Simulation summary

Co₂GaGe₂ in P-3m1 by DFT-PBE -> formation energy -0.20 eV per atom